Formula; Space group; Case; Theory; Remark; Shortest Si–Si bond length at peak stress among bonds present in the unstrained crystal [Å]; Longest Si–Si bond length at peak stress (bonds as defined in the unstrained crystal) [Å]; Shortest interatomic distance d(Si–Se) at the highest stress for pairs that were neighbours before straining [Å]; Length of the longest original Si–Se bond at the stress maximum [Å]
Si; No. 227; periodically ordered alloy containing 1 Se_Si per 16 Si lattice sites, cell formula Si15Se, SG R3m, charge 0, tensile axis [111], other σij = 0; r2SCAN; "the cell distorts with no load, and only one orientation of that was followed; a metastable form, as the cell has a lower one with no load"; 2.31; 2.79; 2.47; 2.47